When the aqueous cleavage of the Ge-Si bond of GeH2-Si on an edge of a ten-atom cage cut from silicon and capped with H, as on a (100) face, with Si elsewhere (a cluster model of SiGe) by OH⁻ (3 further explicit waters, etchant at 1 mol/L, direct path with no adduct) is calculated with ωB97M-V/SMD//B3LYP-D4 (remark: this method missed its lab check; the change with temperature is unreliable; ωB97M-V's barriers for Ge and SiGe are far above those from measured etch rates), the maximum Gibbs energy rise from the reactants or any minimum to a later transition state at 80 °C is 127.0 kJ/mol and the log10 of the reaction rate per bond in 1/s from the Eyring equation at 80 °C with 1 M etchant is -5.9. When the reaction in which H2SO5 oxidizes the Si-Si bond of the silicon model cluster SiF3-SiH3 in water (3 further explicit waters, etchant at 1 mol/L, its parts already together, multistep oxidation) is calculated with ωB97M-V/SMD//B3LYP-D4 (remark: this method missed its lab check; the change with temperature is unreliable), the maximum Gibbs energy rise from the reactants or any minimum to a later transition state at 80 °C is 83.6 kJ/mol, the log10 of the reaction rate per bond in 1/s from the Eyring equation at 80 °C with the preassociated etchant complex at 1 M is 0.5, the maximum Gibbs energy rise from the reactants or any minimum to a later transition state at 130 °C is 93.1 kJ/mol and the log10 of the reaction rate per bond in 1/s from the Eyring equation at 130 °C with the preassociated etchant complex at 1 M is 0.9.